[HSE] wurtzite AlN (P63mc), Ni on Al's site, charge -2, spin 1/2, about Cs symmetry, nucleus: N with 3 Al at 1.82 Å and 1 Ni at 2.06 Å, 2.06 Å from the atom with the most spin: principal component of A(¹⁴N) with the smallest absolute value = 3.69 MHz, ¹⁴N A-tensor eigenvalue of intermediate magnitude = 3.74 MHz, largest-magnitude principal value of the ¹⁴N hyperfine tensor = 7.04 MHz, core contribution to A_iso(¹⁴N) = -0.26 MHz